1. gallium zinc oxide (amorphous, 1 Ga per 2 Zn), O atom (bonded to 1 Ga and 3 Zn; 3.80 Å from the defect) (the lower in coupling of 2 such) at interstitial H (charge +1; as a hydroxyl; nearest metals Ga at 2.4 Å, Zn at 2.5 Å, Zn at 2.5 Å, Zn at 2.6 Å and Zn at 2.8 Å): HSE06 on r2SCAN geometries (remark: such values missed their lab check; a learned potential made the glass; includes a lasting rearrangement of the glass) quadrupole coupling C_Q of ¹⁷O -2.45 MHz
2. Ta(NtBu)(NEt2)3 adsorbed on bare monoclinic ZrO2(-111), coverage 0.56 × 10¹⁴ cm⁻², molecular state: r2SCAN+rVV10 (remark: at best metastable, as a reacted form is lower in r2SCAN+rVV10) deformation energy of the surface 1.32 eV, deformation energy of the adsorbate 3.08 eV, interaction energy of the deformed adsorbate and surface -7.28 eV, nonlocal dispersion term of the adsorption energy -1.50 eV
3. a-InGaZnO4 (low density, 4.75 g/cc), In atom (with a share of the trapped electrons; neighbours O at 2.04, 2.12 and 2.17 Å; nearest metal In at 2.77 Å; 2.07 Å from the defect) at an O vacancy (charge 0; the missing O was bonded to 2 In and 1 Zn; nearest metals In at 2.1 Å, In at 2.2 Å, Zn at 2.5 Å, Zn at 2.8 Å and Zn at 3.6 Å): LAK ΔSCF on r2SCAN geometries (remark: not checked against measurements; a learned potential made the glass) core-level In 3d binding-energy shift (relative to its element's mean in the defect-free film) 0.15 eV
4. A-lanthanum oxide, native oxygen interstitial, charge -1, spin 1/2, about C2h symmetry, nucleus: O with 6 O at 2.45 to 2.63 Å and 6 La at 2.65 to 2.69 Å, part of the defect and with the most spin: DD-PBE0 on HSE06 geometries (remark: this charge is never the stable one) isotropic ¹⁷O hyperfine coupling a -37.7 MHz, axial ¹⁷O hyperfine coupling b (A∥ = a + 2b) -115 MHz, quadrupole coupling eQVzz/h of ¹⁷O -13.9 MHz, net spin on the atom (in its Voronoi cell) 0.759 electrons
5. zinc oxide [P63mc], growth-type intrinsic stacking fault (I1) on (0001), p-type, carrier concentration 2×10²⁰ cm⁻³: HSE06 on r2SCAN geometries (remark: not checked against measurements) fault energy 40.9 mJ/m²
6. InMe3 adsorbed on Ge(100)-(2×1), with one Cl on each dimer atom, coverage 0.78 per nm², reacted: split into InC2H6Cl (with Cl from the surface, unbound) and CH3 (on Ge), 1 In-C bond opened: RPBE-D3//r2SCAN+rVV10 (remark: not checked against measurements; other products may be lower) reactive adsorption energy from the gas (negative if exothermic) -1.41 eV
7. ion-pair production in the gas phase (e + IrF5 → IrF4⁺ + F⁻ + e): r2SCAN-D4//ωB97X-D3(BJ) (remark: not checked against measurements; a ground state's spin is unsure) thermochemical threshold energy at 0 K 10.50 eV
8. parallel bilayer of H-MoTe2 in AbA AbA stacking, P = 1 GPa along the layer normal, ABC notation starting at the bottom, uppercase for anion sites: LDA (remark: not checked against measurements) energy (enthalpy) relative to AbA BcB stacking 142.88 meV per unit cell, interlayer spacing between the facing atomic planes 3.991 Å
9. Zn(ads) on Ru(0001) predosed with O to 11.8 atoms per nm², 1.02 nm² surface supercell: optB88-vdW//rev-vdW-DF2 (remark: the same calculation in rev-vdW-DF2 missed its lab check on clean surfaces) adsorption energy (negative if bound) -0.69 eV, change in adsorption energy from the clean surface (positive if weaker) 0.90 eV
10. cubic yttrium oxide, interstitial lithium atom, lowest-energy state along the hop path: HSE06 (remark: not checked against measurements) relaxation volume (charge +1, Fermi level at the valence band top) 3.7 Å³, relaxation volume (charge +1, Fermi level at the conduction band bottom) 8.3 Å³
11. the reaction CH3NCH2* → CH3NCH* + H* on Ni/Si-terminated NiSi(010) (axes b < a < c): RPBE//rev-vdW-DF2 (remark: not checked against measurements) reaction energy (each species adsorbed separately) 0.21 eV
12. gas-phase reaction CH2CHCHCCCH2 → CH2CCCHCCH + H2: r2SCAN-D4//PBE0-D3(BJ) (remark: not checked against measurements) reaction enthalpy at 298 K 197.7 kJ/mol
13. amorphous In-Ga-Zn oxide (In:Ga:Zn = 1:2:1), 12 O atoms (those within 4 Å of the defect) at an O vacancy (charge +2; the missing O was bonded to 1 In, 2 Ga and 1 Zn; nearest metals Ga at 2.4 Å, Zn at 2.5 Å, In at 2.5 Å, Ga at 2.8 Å and Ga at 3.6 Å): r2SCAN (remark: not checked against measurements; a learned potential made the glass; without the cell's charged background, about 0.2 eV higher per unit of positive charge) mean initial-state O 1s binding-energy shift (relative to the same atoms without the defect) 0.17 eV
14. Ti at the Rh Σ11 (113) symmetric tilt GB with [1-10] tilt axis (fcc), areal solute density 1/0.84 nm⁻²: PBEsol (remark: only its sign in r2SCAN was checked against measurements) Rice-Wang change in the work of separation per solute atom (negative if embrittling) (solute left where the cleavage finds it) 0.06 eV
15. methylated a-SiO2 (SiOCH model) with 2.8 Si-CH3 and 1.4 OH per nm², reaction O-H* + RuCp2 → O-Ru(C5H5)* + CpH (RuCp2 = bis(cyclopentadienyl)ruthenium) at a full inhibitor layer of acetic acid (bound by AcOH + OH* → C2H3O2* + H2O; 0.7 per nm²), surface cell area 1.45 nm², p = 10 Pa: transition-state theory on optB88-vdW//r2SCAN+rVV10 (remark: not checked against measurements; one patch of a glass that a learned potential made; the slab may have a lower form; with estimated vibrations) Arrhenius activation energy of the reaction from the adsorbed state (250 °C) 2.21 eV, log10 of the rate constant of the reaction from the adsorbed state in s⁻¹ (250 °C) -9.3, log10 of the reverse rate constant in s⁻¹ (250 °C) 6.9, Arrhenius activation energy of desorption of the gaseous product (250 °C) 1.33 eV, log10 of the rate constant of desorption of the gaseous product in s⁻¹ (250 °C) 5.7, log10 of the reaction probability per collision (250 °C) -20.8
16. amorphous In-Ga-Zn oxide (In:Ga:Zn = 3:2:1), In atom (bonded to 6 O at 2.03 to 2.61 Å), defect-free, quenched sample 1: r2SCAN with semicore states (remark: such values missed their lab check, which had only other elements; a learned potential made the glass) quadrupole coupling C_Q of ¹¹⁵In -370 MHz
17. cobalt [Fm-3m], substitutional manganese, 108-atom host supercell: r2SCAN Bader charge of Mn 0.49 e, shortest Mn-Co distance 2.53 Å, displacement of Mn off the lattice site 0.00 Å, coordination number of Mn 12, relaxation volume 2.7 Å³, isotropic value of the elastic dipole tensor 3.6 eV
18. amorphous HfO2 surface with an OH density of 6.7 nm⁻², (cyclopentadienyl)tris(dimethylamido)hafnium adsorbed on a full inhibitor layer of 1,3-dimethylimidazol-2-ylidene (bound by IMe + H* → C5H9N2*; 0.8 per nm²), surface cell area 1.19 nm², p = 10 Pa: transition-state theory on optB88-vdW//r2SCAN+rVV10 (remark: not checked against measurements; it binds more strongly between the inhibitors; one patch of a glass that a learned potential made; with estimated vibrations) log10 of the equilibrium fractional coverage by the intact molecule, ignoring reactions (250 °C) -7.4
19. c-silicon, interstitial zinc atom, most stable configuration of each charge state: DD-r2SCAN isotropic principal value of the elastic dipole (positive if it expands the crystal) (charge +2, Fermi level at the valence band top) 6.5 eV
20. hafnium nitride [Fm-3m], vacancy-assisted ruthenium migration, on the Hf sublattice, in a pair with one Hf vacancy: RPBE on r2SCAN geometries (remark: not checked against measurements) solute-vacancy binding energy (positive if they attract) -0.02 eV
21. half-Heusler MgCuSb [F-43m]: PBEsol + Boltzmann transport with electron-phonon scattering (remark: the same calculation in r2SCAN missed its lab check on Hall coefficients for a constant mean free path) ordinary weak-field Hall coefficient at 295 K (negative if electron-like) 10.1 ×10⁻¹⁰ m³/C, phonon-limited Hall mobility at 295 K 56 cm²/(V s)
22. the reaction CHOH* → CH* + OH* on Mo(321): harmonic transition-state theory on RPBE//rev-vdW-DF2 log10 of the forward rate constant in s⁻¹ (200 °C) 12.5, log10 of the forward rate constant in s⁻¹ (300 °C) 12.7, log10 of the forward rate constant in s⁻¹ (400 °C) 12.8, log10 of the backward rate constant in s⁻¹ (300 °C, per site at unit coverages) -8.7
23. amorphous In-Ga-Zn oxide (In:Ga:Zn = 2:1:2), O atom (bonded to 3 In and 1 Zn at 1.95 to 2.64 Å), defect-free, quenched sample 4: r2SCAN (remark: such values missed their lab check; a learned potential made the glass) quadrupole coupling C_Q of ¹⁷O 2.72 MHz, field-gradient asymmetry η 0.40
24. bare (0001) surface of α-Al2O3, C atom (bonded to 3 H and Si; one of 3 alike) of intact adsorbed SiHMe3, adsorbed at a surface density of 0.73 × 10¹⁴ per cm²: r2SCAN ΔSCF on r2SCAN+rVV10 geometries (remark: its lab check passed, but had no case like this; at best metastable, as a reacted form is lower) core-level C 1s binding energy (from the vacuum level of the adsorbate-free surface, calibrated to one measured line) 289.61 eV